| Formula | Symmetry | Case | Theory | Remark | ²⁹Si isotropic hyperfine coupling constant [MHz] | b(²⁹Si) (A∥ = a + 2b) [MHz] |
|---|---|---|---|---|---|---|
| diamond cubic Si | Fd-3m | interstitial Os, charge -1, spin 1/2, about D2d symmetry, nucleus: Si with 4 Si at 2.30 to 2.35 Å, 4.77 Å from the atom with the most spin, mean of 4 alike | HSE06 | the isotropic part lacks core polarization | 5.51 | 0.28 |